DFT results

## CuAgIn2S4 in I-4
r2SCAN results
remark: doubtful: it includes the strain energy of another functional's geometry
enthalpy of mixing ΔH_mix from the I-42d end members CuInS2 and AgInS2: 5.487 meV/atom